Calculated properties

crystal, case, functional, remark, energy of mixing from WSeTe and MoSeTe as such sheets [meV/atom]
Mo2WSe3Te3, sheet, PW91, doubtful: the cell and its end members may not have kept one structure, -1.737